DFT results

zincblende Sn0.5Ge0.5, P_Ge, with 12.5% phosphorus
functional: GGA-PBEsol
electronic density of states near the Fermi level (within about 0.4 eV): 0.172 states/eV per atom

hexagonal Cu3Sn [P6_3/mmc], Fe_Cu, on 1 of 18 sublattice sites
functional: DFT-LDA
electronic density of states near the Fermi level (within about 0.4 eV): 0.357 states/eV per atom
spin polarisation near the Fermi level: -23.74 %
net spin magnetisation per cell: 2.551 μ_B
largest local magnetic moment (spin contribution): 2.288 μ_B

Pd, Pt_Pd, on 1 of 27 sublattice sites
functional: GGA-PBEsol
remark: doubtful
electronic density of states near the Fermi level (within about 0.4 eV): 1.571 states/eV per atom

RuAl2 [P4/mmm], Ga substituting for Al, 1 in 16
functional: GGA-PBEsol
electronic density of states near the Fermi level (within about 0.4 eV): 0.371 states/eV per atom

trigonal ordered Ge0.5Si4.5C [P3m1], As_Si (site 2 of 9), with 11.1% arsenic
functional: r²SCAN
electronic density of states near the Fermi level (within about 0.4 eV): 0.200 states/eV per atom

monoclinic Zn2Al5 [C2/m]
functional: GGA-PBEsol
electronic density of states near the Fermi level (within about 0.4 eV): 0.386 states/eV per atom

triclinic Si3C [P-1]
functional: GGA-PBE
electronic density of states near the Fermi level (within about 0.4 eV): 0.132 states/eV per atom

orthorhombic ordered Ga0.5Al0.5 [Aem2], In_Ga, on 1 of 16 sublattice sites
functional: GGA-PBE
electronic density of states near the Fermi level (within about 0.4 eV): 0.217 states/eV per atom

tetragonal Co2ZrSi2 [I4/mmm], neutral V_Si, 25 atoms/cell
functional: DFT-LDA
electronic density of states near the Fermi level (within about 0.4 eV): 0.734 states/eV per atom

tetragonal ordered InAs0.5Sb0.5 [P4mm]
functional: GGA-PBE
electronic density of states near the Fermi level (within about 0.4 eV): 0.427 states/eV per atom

Hf2InC MAX phase [P6_3/mmc], B_C, with 12.5% boron
functional: r²SCAN
electronic density of states near the Fermi level (within about 0.4 eV): 0.278 states/eV per atom

cubic Ta [Im-3m], In_Ta, on 1 of 32 sublattice sites
functional: r²SCAN
electronic density of states near the Fermi level (within about 0.4 eV): 1.145 states/eV per atom

trigonal HfZr2CN2 [P-3m1], S_C, on 1 of 4 sublattice sites
functional: GGA-PBEsol
electronic density of states near the Fermi level (within about 0.4 eV): 0.295 states/eV per atom

tetragonal Ta4BC [P4/mcc]
functional: GGA-PBE
electronic density of states near the Fermi level (within about 0.4 eV): 0.445 states/eV per atom

Ru7Ir3 [P3m1], Mn substituting for Ru (site 6 of 7), 14.3% Mn
functional: r²SCAN
electronic density of states near the Fermi level (within about 0.4 eV): 0.839 states/eV per atom

LiIn [Pm-3m], neutral In-on-Li antisite, 32-atom cell
functional: r²SCAN
electronic density of states near the Fermi level (within about 0.4 eV): 0.293 states/eV per atom

trigonal ordered Hf0.5Zr0.5Se1.5Te0.5 [P3m1], Sb_Te, on 1 of 4 sublattice sites
functional: r²SCAN+D3(BJ)
electronic density of states near the Fermi level (within about 0.4 eV): 0.187 states/eV per atom

Ga3Al2AsSb4 [Cm], neutral Sb-on-Ga antisite (site 3 of 3), 30-atom cell
functional: GGA-PBEsol
electronic density of states near the Fermi level (within about 0.4 eV): 0.169 states/eV per atom

monoclinic InPdAu3Sn3 [Pm]
functional: GGA-PBEsol
electronic density of states near the Fermi level (within about 0.4 eV): 0.379 states/eV per atom

trigonal AgCuAl3 [P3m1], Pb_Ag (site 3 of 3), on 1 of 9 sublattice sites
functional: GGA-PBEsol
electronic density of states near the Fermi level (within about 0.4 eV): 0.276 states/eV per atom

hexagonal BaPtSb [P-6m2], neutral V_Sb, 24 atoms/cell
functional: optB88-vdW
electronic density of states near the Fermi level (within about 0.4 eV): 0.548 states/eV per atom

Ni2B [I4/mcm], N substituting for B, 1 in 8
functional: r²SCAN
electronic density of states near the Fermi level (within about 0.4 eV): 0.629 states/eV per atom

tetragonal LaAgSb2 [P4/nmm], Bi_Sb (4-fold site), with 6.25% bismuth
functional: GGA-PBEsol
electronic density of states near the Fermi level (within about 0.4 eV): 0.292 states/eV per atom

orthorhombic Ru3Os [Imm2]
functional: r²SCAN
electronic density of states near the Fermi level (within about 0.4 eV): 0.759 states/eV per atom